{"compound": "SrMgCu2", "space_group": "R-3m", "method": "HISS", "lowest optical phonon at the zone centre (negative if imaginary) [cm⁻¹]": 78.77}
{"compound": "CdGe2As2", "space_group": "R-3m", "method": "DFT-LDA", "lowest optical phonon at the zone centre (negative if imaginary) [cm⁻¹]": 70.12}
{"compound": "RhPt5", "space_group": "Cmmm", "system": "-3% biaxial strain parallel to (010)", "method": "DFT (PBEsol)", "lowest optical phonon at the zone centre (negative if imaginary) [cm⁻¹]": 97.28}
{"compound": "Pd7Pb", "space_group": "I4/mmm", "method": "GFN1-xTB (tight binding)", "lowest optical phonon at the zone centre (negative if imaginary) [cm⁻¹]": 69.60}
{"compound": "Ti2NiAu", "space_group": "P4mm", "system": "(100) biaxial strain, ε∥ = +2.4%, ε⊥ = 0", "method": "DFT (PBEsol)", "lowest optical phonon at the zone centre (negative if imaginary) [cm⁻¹]": 114.5}
{"compound": "NiCdGa", "space_group": "Amm2", "method": "r2SCAN meta-GGA", "lowest optical phonon at the zone centre (negative if imaginary) [cm⁻¹]": 52.68}
{"compound": "TiSe2", "space_group": "Fd-3m", "system": "using the TiS2 cell parameters", "method": "DFT (PBEsol)", "lowest optical phonon at the zone centre (negative if imaginary) [cm⁻¹]": 104.4}
{"compound": "SrGaN", "space_group": "P4/nmm", "system": "-1% uniaxial strain parallel to [100]", "method": "HSE06 hybrid DFT", "lowest optical phonon at the zone centre (negative if imaginary) [cm⁻¹]": 59.19}
{"compound": "RhPtAl2", "space_group": "Cmmm", "system": "using the RhNiAl2 cell parameters", "method": "MACE-MPA-0 (machine-learned potential)", "lowest optical phonon at the zone centre (negative if imaginary) [cm⁻¹]": 129.9}
{"compound": "CdAlPSe", "space_group": "R3m", "method": "PET-MAD-S 1.6 (machine-learned potential)", "lowest optical phonon at the zone centre (negative if imaginary) [cm⁻¹]": 62.68}
{"compound": "CdMnTe2", "space_group": "Pmm2", "system": "using the CdZnTe2 cell parameters", "method": "MACE-MPA-0 (machine-learned potential)", "lowest optical phonon at the zone centre (negative if imaginary) [cm⁻¹]": 21.44}
{"compound": "Ru2RhAl3", "space_group": "Cmmm", "system": "using the Ru2NiAl3 cell parameters", "method": "r2SCAN meta-GGA", "lowest optical phonon at the zone centre (negative if imaginary) [cm⁻¹]": 144.7}
{"compound": "Hf2PdSi2", "space_group": "Immm", "system": "at 1.5 GPa", "method": "DFT (PBEsol)", "lowest optical phonon at the zone centre (negative if imaginary) [cm⁻¹]": 118.0}
{"compound": "ordered HgGe0.5Si0.5As2", "space_group": "I-4", "system": "+1% uniaxial strain parallel to [001]", "method": "DFT (PBEsol)", "lowest optical phonon at the zone centre (negative if imaginary) [cm⁻¹]": 24.96}
{"compound": "D022 NbAl3", "space_group": "I4/mmm", "method": "MACE-MPA-0 (machine-learned potential)", "lowest optical phonon at the zone centre (negative if imaginary) [cm⁻¹]": 188.5}
{"compound": "TaPt5", "space_group": "Cmmm", "system": "at 8 GPa", "method": "EAM (force field)", "lowest optical phonon at the zone centre (negative if imaginary) [cm⁻¹]": 90.91}
{"compound": "VFe2", "space_group": "Immm", "method": "r2SCAN meta-GGA", "remark": "doubtful", "lowest optical phonon at the zone centre (negative if imaginary) [cm⁻¹]": 232.9}
{"compound": "Na6S2Se", "space_group": "I4/mmm", "method": "DFT (PBEsol)", "lowest optical phonon at the zone centre (negative if imaginary) [cm⁻¹]": 81.04, "mean electronic relative permittivity": 3.696, "mean lattice thermal conductivity at 300 K [W/(m K)]": 3.151, "lattice thermal conductivity across the c axis at 300 K [W/(m K)]": 3.506, "lattice thermal conductivity along the c axis at 300 K [W/(m K)]": 2.441, "mean lattice thermal conductivity at 300 K with a single isotope of each element [W/(m K)]": 3.167}
{"compound": "Na2MoO2Se2", "space_group": "C2/c", "system": "using the Na2MoO2S2 cell parameters", "method": "SevenNet-l3i5 (machine-learned potential)", "remark": "doubtful: it relaxed to a cell whose proportions differ from the given one's by over 8%", "lowest optical phonon at the zone centre (negative if imaginary) [cm⁻¹]": 27.34}
{"compound": "Mg4AuGa", "space_group": "I422", "system": "using the Mg4CuGa cell parameters", "method": "HSE06 hybrid DFT", "lowest optical phonon at the zone centre (negative if imaginary) [cm⁻¹]": 95.00}
{"compound": "GeSe2O6", "space_group": "P21/c", "system": "+1% biaxial strain in the (100) plane", "method": "r2SCAN meta-GGA", "lowest optical phonon at the zone centre (negative if imaginary) [cm⁻¹]": 76.68, "mean electronic relative permittivity": 3.296, "long-wavelength refractive index (mean over directions)": 1.815}
{"compound": "SbTe2", "space_group": "C2/m", "method": "r2SCAN meta-GGA", "lowest optical phonon at the zone centre (negative if imaginary) [cm⁻¹]": 39.48}
{"compound": "Co4NiPd3Si4", "space_group": "I-42m", "method": "r2SCAN meta-GGA", "remark": "doubtful", "lowest optical phonon at the zone centre (negative if imaginary) [cm⁻¹]": 15.48}
{"compound": "CdI2-type SnSe2", "system": "[11-20], [0001] shear strain component = +3.38%", "method": "CHGNet 0.3.0+D3(BJ) (machine-learned potential)", "remark": "doubtful: it relaxed to a cell whose proportions differ from the given one's by over 8%", "lowest optical phonon at the zone centre (negative if imaginary) [cm⁻¹]": 79.50}